Calculated properties

At the transition-state theory on r2SCAN+rVV10 level, one HF molecule in a-As$_2$Se$_3$ (at the limiting aperture of a single model cell, centered 1.81 Å from the closest atom of the undeformed glass, with a nearest contact of 2.14 Å from diffusant H to network Se) (remark: not checked against measurements; a learned potential made the glass; a lower path may be missing; uncertain by an order of magnitude or more; a real film may be far more permeable) shows a common logarithm of that cell's permeation coefficient in mol/(m s Pa) for a dilute gas at 200 °C of -17.5 and a common logarithm of that cell's permeation coefficient in mol/(m s Pa) for a dilute gas at 400 °C of -16.5.
At the r2SCAN on HSE06 geometries level, Ta on Al's site in α-Al2O3 (space group R-3c) (charge -3, spin 1/2, about C1 symmetry, nucleus: O with 3 Al at 1.75 to 1.89 Å and 1 Ta at 2.10 Å, 2.1 Å from the atom with the most spin) (remark: this charge is never the stable one) shows a ¹⁷O nuclear quadrupole coupling e²Qq/h of 2.54 MHz and an atomic spin population (Voronoi partitioning) of 0.067 electrons.
According to r²SCAN, a Zn atom (bonded to 5 O at 2.00 to 2.20 Å) in amorphous oxide of In and Zn in the atomic ratio 5:1 (non-defective cell, melt-quench realization 4) (remark: such values missed their lab check; a learned potential made the glass) has a ⁶⁷Zn C_Q of -18.1 MHz and an electric-field-gradient (EFG) asymmetry η of 0.82.
At the r²SCAN level, an O atom (bonded to 3 In and 1 Ga; 3.44 Å from the defect) at an O vacancy (charge 0; the missing O was bonded to 1 In and 2 Zn; nearest metals Zn at 1.6 Å, In at 1.6 Å, Zn at 1.9 Å, Ga at 3.4 Å and Ga at 3.6 Å) in amorphous In-Ga-Zn-O (In:Ga:Zn = 1:2:1) (remark: not checked against measurements; a learned potential made the glass; with the core hole its sign may differ) shows a ΔE$_B$(O 1s, initial state) with respect to the pristine-film O average of 0.40 eV and an O 1s binding energy shift without final-state effects, relative to the same atom in the absence of the defect of 0.20 eV.